Calculated properties

r²SCAN+rVV10 run on GeSe2 glass, one HF molecule, at one cell's bottleneck, in a ring of 13 Ge and 13 Se atoms, centred 2.9 Å from the nearest atom of the undisturbed glass, closest contact H to Se 2.40 Å, at the transition state (remark: a learned potential made the glass) finished: Bader charge of the molecule = -0.07 e, bond length in the molecule = 0.943 Å, largest displacement of an atom of the glass = 0.18 Å, strain energy of the glass = 0.05 eV